First-principles data

Compound; Symmetry; Case; experimental value; Theory; Remark; Formation energy [eV per atom]
tetragonal CsAuC2; P42/mmc, No. 131; -; -; r2SCAN; -; 0.1
rhombohedral TaSi3C4; R3m, No. 160; -; -; PBEsol; -; -0.1
Aurivillius-phase BaBi2Ta2O9; I4/mmm, No. 139; -; -; LDA; doubtful: it includes the strain energy of another functional's geometry; -2.8
tetragonal SrMg2AgSi; I4mm, No. 107; -; -; r2SCAN; -; -0.3
Pb6CdS7; I4/mmm; -; -; r2SCAN; -; -0.7
tetragonal CaMgZnSi2; I-4m2, No. 119; -; -; PBEsol; -; -0.3
Pd3AuSn2Sb6; R-3; -; -; PBEsol; -; -0.3
rhombohedral Cd4Hg3S6Se; R3m, No. 160; -; -; WC; doubtful: it includes the strain energy of another functional's geometry; -0.5
tetragonal Cu6TaVTe8; P-4m2, No. 115; -; -; r2SCAN; -; -0.3
monoclinic Ti2STe3; Pm, No. 6; -; -; rev-vdW-DF2; -; -0.9
Ga3NBi2; P4/mmm; -; -; SCAN; doubtful: it includes the strain energy of another functional's geometry; 0.6
β-InSe; -; initial space group P63/mmc; InSe (phase not stated): formation enthalpy = -28.2 kcal/mol (298 K, combustion calorimetry); r2SCAN+D3(BJ); -; -0.7
trigonal RbCoBiCl6; P312, No. 149; ferromagnetically ordered; -; vdW-DF; doubtful: it relaxed to a cell whose proportions differ from the given one's by over 8%; -1.4
orthorhombic Cu2HgSnS4; Ama2, No. 40; -; -; r2SCAN; -; -0.3
trigonal Ag2Cr2TiSe6; P-31m, No. 162; -; -; rMS-RPBEl; doubtful: it includes the strain energy of another functional's geometry; -0.5
orthorhombic MgSi2O5; Cmcm, No. 63; -; -; LDA; doubtful: it includes the strain energy of another functional's geometry; -3.0
trigonal Cd5MgSSe5; P3m1, No. 156; -; -; PET-MAD-S 1.6 (machine-learned potential); -; -0.9
orthorhombic CaPdSn2; Cmcm, No. 63; -; -; rev-vdW-DF2; doubtful: it includes the strain energy of another functional's geometry; -0.6
WC-type ZrTe; -; -; -; optB88-vdW; -; -0.9
rhombohedral V4WC4N; R-3m, No. 166; -; -; PBEsol; -; -0.5
V3Hf3GeSi2; P-62m; -; -; PBEsol; -; -0.3
TiSi3TaC5; P3m1; -; -; HSE06; doubtful: it includes the strain energy of another functional's geometry; -0.2
V3GaN; Cmcm; -; -; LDA; doubtful: it includes the strain energy of another functional's geometry; -0.9
orthorhombic InB3N3P; Amm2, No. 38; -; -; vdW-DF3-opt2; -; -0.4
Ti6NbAl5; Cmmm; -; -; SevenNet-l3i5 (machine-learned potential); doubtful: it relaxed to a cell whose proportions differ from the given one's by over 8%; -0.3
V2GaO6; C2/m; -; -; PBEsol; -; -2.2
monoclinic Pt2NiCu3; C2/m, No. 12; -; -; PBEsol; -; -0.1
monoclinic PbTeS4; P2/m, No. 10; -; -; MS0; doubtful: it includes the strain energy of another functional's geometry; 0.1
W3NbSi8; Cmmm; -; -; MACE-MPA-0 (machine-learned potential); -; -0.4
orthorhombic PbS; Amm2, No. 38; -; PbS (Fm-3m): formation enthalpy = -100.4 kJ/mol (298 K); LDA; doubtful: it includes the strain energy of another functional's geometry; -0.4
trigonal La2SbBr2; P-3m1, No. 164; -; -; SG4; doubtful: it includes the strain energy of another functional's geometry; -1.7
trigonal Pt5Ni2Si2Ge2; P3m1, No. 156; -; -; PET-OMat-S (machine-learned potential); -; -0.4